compound & space group & system & method & surface energy per unit area [J m-2] \\
\hline
Ti2NH & P3m1 & (10-11) surface & r2SCAN & 1.8 \\
GaMn$_6$ScGe$_5$(20$\bar{2}$1) & P$\bar{6}$m2 & - & r2SCAN & 1.5 \\
SrLiP(10$\bar{1}$1) & P6$_3$/mmc & - & r2SCAN & 0.8 \\
Rh$_5$CaP$_3$(021) & Cmcm & - & r2SCAN & 1.5 \\